OsAl2 [I4/mmm], (001) surface, 8.3 Å film by r2SCAN -> work function Φ 3.0 eV
Ge3C, (11-20) thin film, ~7 Å thick ({110} of the parent cubic lattice), outermost Ge replaced by Si by optPBE-vdW -> work function Φ 4.8 eV